Simulation summary

We ran EAM (force field) on Fe4Co3Pt (space group P4/mmm, tetragonal) and found that its V/N is 11.4 Å³/atom.

When rutile VO2 is calculated with DFT (PBE) (remark: doubtful: it includes the strain energy of another functional's geometry), the heat of formation is -2.44 eV atom⁻¹. Experimentally, it has a formation enthalpy of -713 kJ/mol (tetragonal).